{"compound": "TlSr2CaCu2O7", "space_group": "P4/mmm", "method": "r²SCAN", "Vzz(Tl) [×10²¹ V/m²]": -52.0, "asymmetry parameter of the electric field gradient at Tl": 0.00, "Vzz(Sr) [×10²¹ V/m²]": -3.83, "asymmetry parameter of the electric field gradient at Sr": 0.00, "magnitude of CQ(Sr) [MHz]": 28.3, "highest nuclear quadrupole resonance frequency of strontium [MHz]": 4.71}
{"compound": "Li₃CaCuN₂", "space_group": "No. 74", "method": "r²SCAN", "Vzz(Ca) [×10²¹ V/m²]": 2.27, "asymmetry parameter of the electric field gradient at Ca": 0.90, "magnitude of CQ(Ca) [MHz]": 2.24, "highest nuclear quadrupole resonance frequency of calcium [MHz]": 0.438, "Vzz(Cu) [×10²¹ V/m²]": -10.8, "asymmetry parameter of the electric field gradient at Cu": 0.08}
{"compound": "HfVSi", "space_group": "No. 129", "method": "r²SCAN", "Vzz(Hf) [×10²¹ V/m²]": -9.60, "asymmetry parameter of the electric field gradient at Hf": 0.00, "magnitude of CQ(Hf) [MHz]": 782, "highest nuclear quadrupole resonance frequency of hafnium [MHz]": 168, "Vzz(V) [×10²¹ V/m²]": 0.29, "asymmetry parameter of the electric field gradient at V": 0.00}
{"compound": "ScMn₂SiC", "space_group": "No. 63", "method": "r²SCAN", "Vzz(Sc) [×10²¹ V/m²]": 0.45, "asymmetry parameter of the electric field gradient at Sc": 0.79, "magnitude of CQ(Sc) [MHz]": 2.38, "highest nuclear quadrupole resonance frequency of scandium [MHz]": 0.476, "Vzz(Mn) [×10²¹ V/m²]": 2.77, "asymmetry parameter of the electric field gradient at Mn": 0.91}
{"compound": "BaPd₂InGa", "space_group": "No. 129", "method": "r²SCAN", "Vzz(Ba) [×10²¹ V/m²]": -4.50, "asymmetry parameter of the electric field gradient at Ba": 0.00, "magnitude of CQ(Ba) [MHz]": 25.7, "highest nuclear quadrupole resonance frequency of barium [MHz]": 12.9, "Vzz(In) [×10²¹ V/m²]": -3.31, "asymmetry parameter of the electric field gradient at In": 0.00}
{"compound": "Hf₃Pt₁₂In", "space_group": "No. 123", "method": "r²SCAN", "Vzz(In) [×10²¹ V/m²]": 2.21, "asymmetry parameter of the electric field gradient at In": 0.00, "magnitude of CQ(In) [MHz]": 41.2, "highest nuclear quadrupole resonance frequency of indium [MHz]": 6.87}
{"compound": "Lu3HgN", "space_group": "Pm-3m", "method": "r²SCAN", "Vzz(Lu) [×10²¹ V/m²]": -30.6, "asymmetry parameter of the electric field gradient at Lu": 0.00, "magnitude of CQ(Lu) [MHz]": 2583, "highest nuclear quadrupole resonance frequency of lutetium [MHz]": 554, "Vzz(Hg) [×10²¹ V/m²]": 0.00, "Vzz(N) [×10²¹ V/m²]": 0.00}
{"compound": "Rb₂HgZrCl₆", "space_group": "No. 148", "method": "r²SCAN+rVV10", "Vzz(Rb) [×10²¹ V/m²]": 0.73, "asymmetry parameter of the electric field gradient at Rb": 0.00, "magnitude of CQ(Rb) [MHz]": 2.35, "highest nuclear quadrupole resonance frequency of rubidium [MHz]": 1.18, "Vzz(Zr) [×10²¹ V/m²]": 0.68, "asymmetry parameter of the electric field gradient at Zr": 0.00}
{"compound": "CaYPt₄In₂", "space_group": "No. 187", "method": "r²SCAN", "Vzz(Ca) [×10²¹ V/m²]": -1.56, "asymmetry parameter of the electric field gradient at Ca": 0.00, "magnitude of CQ(Ca) [MHz]": 1.54, "highest nuclear quadrupole resonance frequency of calcium [MHz]": 0.330, "Vzz(Y) [×10²¹ V/m²]": -4.15, "asymmetry parameter of the electric field gradient at Y": 0.00}
{"compound": "Ti₄NbB₆", "space_group": "No. 65", "method": "r²SCAN", "Vzz(Nb) [×10²¹ V/m²]": 4.93, "asymmetry parameter of the electric field gradient at Nb": 0.12, "magnitude of CQ(Nb) [MHz]": 38.1, "highest nuclear quadrupole resonance frequency of niobium [MHz]": 6.35}
{"compound": "Mg₄InSn₃", "space_group": "No. 47", "method": "r²SCAN", "Vzz(In) [×10²¹ V/m²]": -5.06, "asymmetry parameter of the electric field gradient at In": 0.32, "magnitude of CQ(In) [MHz]": 94.4, "highest nuclear quadrupole resonance frequency of indium [MHz]": 15.6}
{"compound": "Mg₄In₅Al", "space_group": "No. 123", "method": "r²SCAN", "Vzz(Al) [×10²¹ V/m²]": -0.29, "asymmetry parameter of the electric field gradient at Al": 0.00, "magnitude of CQ(Al) [MHz]": 1.04, "highest nuclear quadrupole resonance frequency of aluminum [MHz]": 0.313}